Simulation summary

With optB88-vdW//r²SCAN+rVV10, we obtain for MoO2Cl2 adsorbed on a full inhibitor layer of aniline (bound by aniline → C6H6N* + H*; 1.4 per nm²) on dehydrated amorphous SiO<sub>2</sub> with 1.4 free OH groups per nm² and strained, exposed Si atoms (cell footprint 1.45 nm²) (remark: not checked against measurements; one patch of a glass that a learned potential made; the slab has a lower form) a molecular adsorption energy (negative if bound) of -0.78 eV.

Calculations on the gas-phase reaction Sn(tBu)(NMe2)3 + H2O → Sn(NMe2)3(OH) + isobutane with transition-state theory on CCSD(T)//PBE0-D3(BJ) (remark: not checked against measurements; the barrier from the reactants' complex may be much higher) yield a lg(k′/s⁻¹) at 200 °C and 100 Pa coreactant partial pressure, pseudo-first-order of -15.8, a lg(k′/s⁻¹) at 300 °C and 100 Pa coreactant partial pressure, pseudo-first-order of -12.7 and a lg(k′/s⁻¹) at 400 °C and 100 Pa coreactant partial pressure, pseudo-first-order of -10.4.

Calculations on Nb<sub>Ti</sub> in TiSi<sub>2</sub> (space group Fddd, #70) (element-rich limits at μ<sub>i</sub> = μ<sub>i</sub>(pure element) or where a vacancy formation energy reaches zero, other compounds neglected) with PBEsol on r²SCAN geometries (remark: not checked against measurements) yield a solution energy of Nb under Ti-rich conditions, relative to bulk Nb of -0.03 eV and a solution energy of Nb under Si-rich conditions, relative to bulk Nb of -2.04 eV.

With harmonic transition-state theory on RPBE//rev-vdW-DF2, we obtain for the surface reaction cyclo[CH(O)CHCHCHCHCH](ads) → C<sub>6</sub>H<sub>6</sub>(ads) + O(ads) on Ru(10-11) a decadic logarithm of the forward rate coefficient in s⁻¹ at 200 °C of 8.4, a decadic logarithm of the forward rate coefficient in s⁻¹ at 300 °C of 9.3, a decadic logarithm of the forward rate coefficient in s⁻¹ at 400 °C of 9.9 and a base-10 logarithm of the per-site reverse rate constant in s⁻¹ at 300 °C and unit coverages of -1.5.

With GGA-PBEsol, we obtain for the 180° domain wall on (10-10) in wurtzite CdSe (the zigzag inversion boundary IDB*) (remark: not checked against measurements) a σ<sub>DW</sub> of 92.3 mJ/m², an energy barrier for domain-wall motion by one step, per unit area of 183.6 mJ/m² and a polarization change from one side of the DW to the other of 98.5 μC cm⁻².

With one-shot HSE06 on r²SCAN+rVV10 orbitals and geometries, we obtain for a polar o-phase (Pca21) Hf<sub>0.5</sub>Zr<sub>0.5</sub>O<sub>2</sub> (101) film with 8 layers of metal ions and vacuum on both sides (polar axis: c, ordering: alternate Hf and Zr planes, adsorbate loading per face: 1 H<sub>2</sub>O per 37 Å²) (remark: the same calculation in r2SCAN+rVV10 missed its lab check; includes the effect of the field from its faces' net charge; it may have no barrier to the lower form; only metastable) an integral adsorption energy per H<sub>2</sub>O, starting from the uncovered film (negative for exothermic uptake) of -2.239 eV.

With HSE06 on r²SCAN+rVV10 geometries, we obtain for α-PbO<sub>2</sub>-type TiO<sub>2</sub> with 1 Bi and 1 Ta both substituting for Ti per 8 formula units (most stable configuration found, fully relaxed cell) (remark: the same calculation in r2SCAN+rVV10 missed its lab check; the α-PbO2-type cell is partly reconstructed; these methods wrongly put other TiO2 phases below rutile; the α-PbO2-type cell's phonons weren't tested) a relative energy (rutile = 0) of -55.2 meV per formula unit.

With HISS + transition-state theory with a kT/h prefactor, we obtain for Si_2O≡Si dangling bond near the interface in Si(001)/SiO<sub>2</sub>/HfO<sub>2</sub> (0.6 Å into the Si from interface 1, the upper (001) face of Si against SiO2, total charge 0, reaction: Si-H + H2O → Si-OH + H2) (remark: one path at one site in one model; the products have a lower arrangement; not checked against measurements) a log10 of the ZPE-corrected reverse rate constant in s⁻¹ at 125 °C of -9.9 and a log10 of the ZPE-corrected reverse rate constant in s⁻¹ at 400 °C of -0.4.

Calculations on Li<sub>2</sub>Ga (space group Cmcm, #63) (r2SCAN-optimized geometry with lattice parameters c < a < b) with r²SCAN + Boltzmann transport with a constant mean free path (remark: this method missed its lab check; a component's sign depends on the scattering that is assumed) yield a low-field ordinary Hall constant at 295 K for a field applied along the a direction (positive if hole-like) of 3.14 ×10⁻¹⁰ m³/C, an ordinary low-field Hall coefficient R<sub>H</sub> for B ∥ b at 295 K (negative for electrons) of 1.26 ×10⁻¹⁰ m³/C, an ordinary weak-field Hall coefficient at 295 K with the field along the c axis (negative for electron-like carriers) of -0.288 ×10⁻¹⁰ m³/C and an ordinary ⟨R<sub>H</sub>⟩ (295 K, B → 0, orientation average) of 1.37 ×10⁻¹⁰ m³/C.

With r²SCAN, we obtain for Cu migration by the interstitial mechanism in zinc-blende InP (space group F-43m) (path: the lowest for long-range travel, charge +1) (remark: this method missed its lab check) an activation volume for migration (positive when the barrier increases with pressure) of -1.8 Å^3, a dE_m/dε for in-plane biaxial strain, (001) plane (ε > 0 in tension) of 7 meV/%, a min. dE_m/dε over orientations (uniaxial stress ∥ [110], tensile ε > 0) of -12 meV/% and a highest change in migration barrier per unit tensile strain over all orientations, uniaxial stress along [110] of 19 meV/%.

With r²SCAN+rVV10, we obtain for a tetragonal BaTiO<sub>3</sub>(001) film (space group P4mm) between two short-circuited SrO-terminated SrRuO<sub>3</sub>(001) electrodes (film: 17 cation layers, termination: TiO<sub>2</sub>, biaxial strain: -2.2%, electrodes: SrRuO<sub>3</sub> (cubic perovskite) strained to the film, model: abrupt single-domain, layer order: interface to interface in the direction of P) (remark: not checked against measurements) a layer-resolved out-of-plane cation–anion polar shift (cation layer 7) of 0.16 Å, a layer-resolved out-of-plane cation–anion polar shift (cation layer 8) of 0.14 Å, a layer-resolved out-of-plane cation–anion polar shift (cation layer 9) of 0.16 Å, a layer-resolved out-of-plane cation–anion polar shift (cation layer 10) of 0.14 Å, a layer-resolved out-of-plane cation–anion polar shift (cation layer 11) of 0.16 Å and a layer-resolved out-of-plane cation–anion polar shift (cation layer 12) of 0.14 Å.

Calculations on a Ga atom (bonded to 4 O; 3.03 Å from the defect) at an O vacancy holding one H (charge +1; as H on metal; the missing O was bonded to 1 In, 1 Ga and 1 Zn; nearest metals Zn at 1.7 Å, Ga at 2.0 Å, In at 2.6 Å, Ga at 3.1 Å and Ga at 3.2 Å) in In-Ga-Zn oxide (amorphous, 1:3:2 metal atomic ratio) with LAK on r²SCAN geometries (remark: such values missed their lab check; a learned potential made the glass) yield a C_Q(⁷¹Ga) of 21.3 MHz.

Calculations on an unsupported (111) nanosheet comprising 8 cationic layers of m-ZrO<sub>2</sub> (P21/c) (pristine surface) with one-shot HSE06 on r²SCAN+rVV10 orbitals and geometries (remark: not checked against measurements; the k-mesh can miss a band edge) yield an E<sub>ea</sub> relative to the bulk conduction-band edge (mean of both sides) of 2.65 eV.

With r²SCAN with a full core hole, we obtain for an O atom (of a hydroxyl; neighbours Ga at 1.89 Å (which has 4 O), Ga at 1.89 Å (4 O); H at 1.005 Å; 1.0 Å from the defect) at interstitial H (charge +1; as a hydroxyl; nearest metals Ga at 2.4 Å, Zn at 2.6 Å, Ga at 2.6 Å, Ga at 3.1 Å and Zn at 3.1 Å) in amorphous InGaZnO4 (1 eV broadening, energy scale calibrated to ZnO's measured peak) (remark: such values missed their lab check; a learned potential made the glass) an O K-edge absorption onset at a cross section of 0.25 Mb of 534.40 eV, a centroid energy of the O K-edge absorption spectrum between 528 and 548 eV of 539.75 eV, an O K-edge XANES peak energy (peak 1 of 2) of 536.4 eV and an energy of the 2nd of 2 peaks in the O K-edge XANES of 539.6 eV.

Calculations on the reaction [C6H13S]* + MoCl5 → Cl* + [C6H13S]MoCl4 at a full inhibitor layer of hexanethiol (bound by HexSH → C6H13S* + ½ H2; 5.6 per nm²) on bare TiN(100) (1.78 nm² cell) with optB88-vdW//r²SCAN+rVV10 (remark: not checked against measurements; a higher saddle may lie on the way; from a constrained structure, not a true saddle) yield a transition-state energy relative to the separated reactants of 1.79 eV.

Calculations on a single gas-phase pair of neutral H and Kr atoms (lowest-lying electronic state obtained) with scalar-relativistic r²SCAN yield a highest occupied orbital eigenvalue ε<sub>H</sub> at 0.6 Å of -2.45 eV, a highest occupied orbital eigenvalue ε<sub>H</sub> at 0.7 Å of -2.44 eV, a highest occupied orbital eigenvalue ε<sub>H</sub> at 0.8 Å of -2.43 eV, a highest occupied orbital eigenvalue ε<sub>H</sub> at 0.9 Å of -2.44 eV, a highest occupied orbital eigenvalue ε<sub>H</sub> at 1 Å of -2.36 eV and a highest occupied orbital eigenvalue ε<sub>H</sub> at 1.1 Å of -2.32 eV.